H at the Σ9 symmetric tilt grain boundary with [1-10] tilt axis and (114) habit plane in fcc Rh, ground-state solute position, one solute per 1.23 nm² of boundary by DFT (r2SCAN) => distance from the H solute to the nearest Rh atom 1.82 Å, net atomic charge of the H solute (Bader) -0.12 e, volume of the Voronoi polyhedron around the H solute 8.0 Å3
interstitial H at the Σ5 (310)[001] symmetric tilt grain boundary in CsCl-type RhAl, most stable site, one solute atom per 0.84 nm² by DFT (r2SCAN) => distance from the H solute to the nearest Rh atom 1.78 Å, volume of the Voronoi polyhedron around the H solute 10.6 Å3